Q: What does DFT-PBEsol give for hexagonal Ru₂Ti (P-6m2) (at the lattice parameters of MoRu₂)?
A: The electronic density of states near the Fermi level (within about 0.2 eV) is 1.108 states/eV per atom, the direction-averaged Drude plasma frequency is 4.853 eV, the intraband plasma frequency ωp (E ∥ ab) is 5.466 eV, the unscreened plasma frequency along c is 3.302 eV, the ⟨ρλ⟩ (orientational average) is 8.002 10⁻¹⁶ Ω m² and the ab-plane ρ × λ is 7.165 10⁻¹⁶ Ω m².

Q: What does DFT-PBEsol give for tetragonal Pd₂Ta₃ (I4/mmm) (at the lattice parameters of V₃Pd₂)?
A: The electronic density of states near the Fermi level (within about 0.2 eV) is 0.602 states/eV per atom, the direction-averaged Drude plasma frequency is 6.021 eV, the intraband plasma frequency ωp (E ∥ ab) is 6.715 eV, the unscreened plasma frequency along c is 4.311 eV, the ⟨ρλ⟩ (orientational average) is 8.948 10⁻¹⁶ Ω m² and the ab-plane ρ × λ is 6.995 10⁻¹⁶ Ω m².

Task: estimate the DFT-r2SCAN result for rock-salt ZrN (Fm-3m) (+6.75% shear strain between [001] and [110]).
Answer: electronic density of states near the Fermi level (within about 0.2 eV) 0.310 states/eV per atom, mean Fermi velocity ⟨vF⟩ 10.38 10⁵ m/s and shear stress 8.403 GPa

Task: estimate the PBEsol+SOC result for cubic GaCoHfMg (F-43m) (at the lattice parameters of MgHfRhGa).
Answer: electronic density of states near the Fermi level (within about 0.2 eV) 0.613 states/eV per atom, maximum spin magnetic moment on a single atom 0.579 μ_B and maximum absolute local orbital moment 0.049 μ_B